Simulation summary

N12 run on Cd2PbS3 [P3m1], at the lattice parameters of PbCd2Se3 finished: calculated band gap Eg = 1.1 eV
HSEsol run on PdAuCu3In [P3m1] finished: calculated band gap Eg = 0.0 eV